rev-vdW-DF2 predicts that the reaction MoH2Cp2* → MoH2(cyclo[CCHCHCHCH])(Cp)* + H* on Mo(110) precovered with 6.8 O per nm² (surface cell area 1.75 nm²) (remark: this method missed its lab check on clean surfaces' barriers) has a transition-state energy referenced to the vapor-phase reactant of -2.69 eV and a TS energy shift, covered minus clean surface, gas-referenced of 0.98 eV.